Calculated properties

With r²SCAN, we obtain for Ag<sub>4</sub>Zn<sub>2</sub>Sn<sub>2</sub>SOTe<sub>6</sub> (space group Cm) a mean distance between the Zn site and its first-shell neighbors of 2.524 Å. With TM, we obtain for VMoB<sub>2</sub> (space group Amm2) a V/N of 9.6 Å^3/atom. With HSE, we obtain for MgVO<sub>3</sub> (space group Cmcm) a lattice parameter along the a axis of 5.259 Å, a length of lattice vector b of 10.09 Å, a unit-cell edge length c of 5.221 Å, a density ρ of 2.956 g/cm^3, an average distance from each atom to its closest neighbor of 1.820 Å and a shortest bond length from O to its first coordination sphere of 1.639 Å. With HSE, we obtain for tetragonal UNa$_{2}$F$_{8}$ (space group I4/mmm, no. 139) ((001) biaxial strain, ε = +2.4%) an out-of-plane strain ε<sub>⊥</sub> for the (001) orientation of -0.952 %. With GGA-PBEsol, we obtain for ordered GeS<sub>0.5</sub>Se<sub>0.5</sub>Te (space group P2) a V/N of 29.2 Å^3/atom. With r²SCAN, we obtain for ordered Sr<sub>1.5</sub>Ca<sub>1.5</sub>Zn (space group Pmm2) a N(E) within ~0.4 eV of E<sub>F</sub> of 0.915 states/eV per atom and an energy relative to the ordered Pmma structure of -3.113 meV per atom. With r²SCAN, we obtain for Zr<sub>3</sub>C (space group P6<sub>3</sub>22) (remark: doubtful: the average over energy may be far from the value at the Fermi level itself, and can even change the other way) a N(E) within ~0.2 eV of E<sub>F</sub> of 0.833 states/eV per atom. Calculations on Rb<sub>2</sub>K<sub>2</sub>AuBr<sub>2</sub>Cl (space group P2/m) ((001) biaxial strain, ε = +3.6%) with HSE yield a calculated E<sub>gap</sub> of 3.77 eV. With LDA, we obtain for MgPbP<sub>2</sub> (space group I-42d) an average electron effective mass of 0.05 m_0. Calculations on Ba<sub>6</sub>CaAu (space group I4/mmm) with GGA-PBEsol yield a V/N of 47.0 Å^3/atom. Calculations on In2O2Te (space group I4/mmm) with HSE12 yield a V/N of 17.4 Å^3/atom. With r²SCAN, we obtain for Rh<sub>4</sub>CuAl<sub>5</sub> (space group P4/mmm) ((001) biaxial strain, ε = +1.2%) (remark: doubtful) a N(E) within ~0.2 eV of E<sub>F</sub> of 0.262 states/eV per atom. With GGA-PBEsol, we obtain for YGaO<sub>3</sub> (space group R3c) a hole effective mass (harmonic mean over directions) of 2.412 m_0. With HSEsol, we obtain for KRhAu<sub>3</sub>C<sub>6</sub>N<sub>6</sub> (space group P312) a magnetic moment of 0.05 μB/atom. With LDA, we obtain for Hf<sub>2</sub>Ag<sub>5</sub> (space group I4/mmm) a N(E) within ~0.2 eV of E<sub>F</sub> of 0.359 states/eV per atom. With PBEsol+DMFT, we obtain for W<sub>5</sub>Ta<sub>4</sub>Co (space group P4/mmm) (at the lattice parameters of Nb<sub>5</sub>Ta<sub>4</sub>Co) a max. long-lived d moment (PM state) of 1.048 μ_B, a largest equal-time local magnetic moment of any d shell of 1.694 μ_B and a mass enhancement factor of 1.924.